Simulation summary

1. Ba3Au2Zn2As4 (P-3m1), +3% uniaxial strain along [1-100], other dimensions held: HSE energy relative to the unstrained cell 8.280 meV/atom, uniaxial stress, positive in tension 2.999 GPa
2. BiTeF (P6<sub>3</sub>mc, No. 186), biaxially strained by -1% in the (0001) plane: r²SCAN energy relative to the unstrained cell 1.496 meV/atom, mean in-plane stress, positive in tension -0.869 GPa
3. B<sub>2</sub>PAs (P-4m2, No. 115), biaxially strained by -0.75% in the (100) plane: GGA-PBEsol energy relative to the unstrained cell 1.772 meV/atom, mean in-plane stress, positive in tension -3.062 GPa
4. K<sub>2</sub>CaH<sub>3</sub>F (Immm, No. 71), biaxially strained by -1% in the (001) plane: r²SCAN energy relative to the unstrained cell 0.891 meV/atom, mean in-plane stress, positive in tension -0.756 GPa
5. Pb<sub>3</sub>Sn<sub>3</sub>SeS<sub>5</sub> (Cm, No. 8), biaxially strained by -1.5% in the (100) plane: LDA energy relative to the unstrained cell 2.924 meV/atom, mean in-plane stress, positive in tension -1.293 GPa
6. ordered In<sub>0.25</sub>Al<sub>0.75</sub>Sb (I-42m, No. 121), biaxially strained by -1% in the (100) plane: PET-OMAD-S (machine-learned potential) energy relative to the unstrained cell 1.361 meV/atom, mean in-plane stress, positive in tension -0.734 GPa
7. InAl<sub>2</sub>P<sub>3</sub> (I-4m2, No. 119), +1% strain applied along the [001] axis: GFN1-xTB (tight binding) energy relative to the unstrained cell 0.385 meV/atom, uniaxial stress, positive in tension 0.540 GPa
8. CaY<sub>2</sub>SnO<sub>6</sub> (R3, No. 146), biaxially strained by +4.5% in the (10-10) plane: GGA-PBEsol energy relative to the unstrained cell 33.95 meV/atom, mean in-plane stress, positive in tension 8.554 GPa
9. thortveitite-type Sc<sub>2</sub>Si<sub>2</sub>O<sub>7</sub>, biaxially strained by -2.4% in the (001) plane: rigid-ion Morse (force field) energy relative to the unstrained cell 10.57 meV/atom, mean in-plane stress, positive in tension -6.262 GPa
10. CoGa<sub>2</sub> (P4/mmm, No. 123), biaxially strained by +2% in the (110) plane: MACE-MPA-0 (machine-learned potential) energy relative to the unstrained cell 7.375 meV/atom, mean in-plane stress, positive in tension 3.847 GPa
11. PtAu<sub>2</sub> (C2/m, No. 12), under uniaxial strain of +2.4% in the [100] direction, other dimensions fixed: EAM (force field) energy relative to the unstrained cell 7.484 meV/atom, uniaxial stress, positive in tension 5.475 GPa
12. BaHBrCl (Pm), +1% biaxial strain in the (001) plane: WC energy relative to the unstrained cell 0.776 meV/atom, mean in-plane stress, positive in tension 0.412 GPa
13. ordered Ga<sub>0.5</sub>Al<sub>0.5</sub>P (R-3m, No. 166), (0001) biaxial strain, ε<sub>∥</sub> = +3%, ε<sub>⊥</sub> = 0: r²SCAN energy relative to the unstrained cell 21.47 meV/atom, mean in-plane stress, positive in tension 5.270 GPa
14. Si<sub>7</sub>C (Pmm2, No. 25), -0.8% strain applied along the [100] axis: vdW-DF2 energy relative to the unstrained cell 0.660 meV/atom, uniaxial stress, positive in tension -1.402 GPa
15. B3 BeS, under uniaxial strain of +2% in the [110] direction, other dimensions fixed: PET-OMat-S+D3(BJ) (machine-learned potential) energy relative to the unstrained cell 3.398 meV/atom, uniaxial stress, positive in tension 3.852 GPa
16. wurtzite InN (P6<sub>3</sub>mc, No. 186), biaxially strained by -1.5% in the (10-10) plane: GFN1-xTB (tight binding) energy relative to the unstrained cell 3.141 meV/atom, mean in-plane stress, positive in tension -1.953 GPa
17. Si (Ia-3, No. 206), under uniaxial strain of +3% in the [001] direction, other dimensions fixed: GGA-PBEsol energy relative to the unstrained cell 8.135 meV/atom, uniaxial stress, positive in tension 4.890 GPa
18. rock salt AlN, biaxially strained by +1.2% in the (001) plane: SCAN+rVV10 energy relative to the unstrained cell 3.475 meV/atom, mean in-plane stress, positive in tension 5.937 GPa
19. Ca3SiO (Imma), -3.6% uniaxial strain along [010]: PET-MAD-S 1.6 (machine-learned potential) energy relative to the unstrained cell 11.34 meV/atom, uniaxial stress, positive in tension -4.877 GPa
20. MgCa<sub>2</sub>F<sub>6</sub> (P-31m, No. 162), +1.5% strain applied along the [0001] axis: GGA-PBEsol energy relative to the unstrained cell 0.465 meV/atom, uniaxial stress, positive in tension 0.749 GPa
21. NbCo<sub>2</sub>Zn (Fm-3m, No. 225), biaxially strained by -1.2% in the (001) plane: HSE (remark: doubtful) energy relative to the unstrained cell 2.695 meV/atom, mean in-plane stress, positive in tension -2.494 GPa
22. Sr<sub>3</sub>PbSe<sub>4</sub> (P4/mmm, No. 123), biaxially strained by -0.5% in the (001) plane: r²SCAN energy relative to the unstrained cell 0.577 meV/atom, mean in-plane stress, positive in tension -0.617 GPa
23. Sr2ScO3Cl (P4/nmm), +3% uniaxial strain along [110], other dimensions held: SevenNet-l3i5+D3(BJ) (machine-learned potential) energy relative to the unstrained cell 7.611 meV/atom, uniaxial stress, positive in tension 4.724 GPa
24. TaN (I4<sub>1</sub>md, No. 109), (001) biaxial strain, ε<sub>∥</sub> = +2.4%, ε<sub>⊥</sub> = 0: GGA-PBEsol energy relative to the unstrained cell 33.00 meV/atom, mean in-plane stress, positive in tension 20.24 GPa
25. rocksaline MgMoN<sub>2</sub>, +2% strain applied along the [0001] axis: BEEF-vdW energy relative to the unstrained cell 5.735 meV/atom, uniaxial stress, positive in tension 9.470 GPa
26. Zn<sub>4</sub>SSe<sub>2</sub>Te (I-42m, No. 121), -3% strain applied along the [001] axis: BEEF-vdW energy relative to the unstrained cell 3.300 meV/atom, uniaxial stress, positive in tension -1.222 GPa
27. 2H-WS<sub>2</sub>, under +6.75% shear between [0001] and [1-100]: optB88-vdW energy relative to the unstrained cell 3.004 meV/atom, shear stress 0.458 GPa
28. CdBe<sub>2</sub>S<sub>2</sub>Se (Imm2, No. 44), -0.8% strain applied along the [100] axis: r²SCAN energy relative to the unstrained cell 0.409 meV/atom, uniaxial stress, positive in tension -0.905 GPa
29. YSeO<sub>3</sub>F (P2<sub>1</sub>/m, No. 11), +0.75% strain applied along the [100] axis: r2SCAN+D3(BJ)-ATM energy relative to the unstrained cell 0.433 meV/atom, uniaxial stress, positive in tension 1.124 GPa
30. ScBi<sub>2</sub>SbS<sub>6</sub> (P1, No. 1), -2.4% strain applied along the [001] axis: r²SCAN energy relative to the unstrained cell 2.108 meV/atom, uniaxial stress, positive in tension -1.046 GPa
31. beta-Al<sub>2</sub>TiO<sub>5</sub> (Cmcm, No. 63), biaxially strained by +0.75% in the (100) plane: GGA-PBEsol energy relative to the unstrained cell 0.976 meV/atom, mean in-plane stress, positive in tension 2.027 GPa
32. CaPbHf<sub>2</sub>O<sub>6</sub> (Imm2, No. 44), biaxially strained by +1% in the (100) plane: GGA-PBEsol energy relative to the unstrained cell 2.666 meV/atom, mean in-plane stress, positive in tension 3.177 GPa